First-principles data

IrY₂Si₂ (P4/mbm)
functional: HSE06
mean atomic volume: 19 Å³/atom

ZrHf₂Se₄Te₂ (P3m1)
functional: r2SCAN+D3(BJ)
mean atomic volume: 27 Å³/atom

AlRuCl₆ (R-3m), +2% uniaxial strain parallel to [0001]
functional: r2SCAN
remark: not the ground state
largest atomic spin magnetic moment: 0.765 μB

GST-124 (R3m), +1% uniaxial strain parallel to [11-20]
functional: r2SCAN+rVV10
E_strain: 0.587 meV atom⁻¹
uniaxial stress (tension positive): 0.595 GPa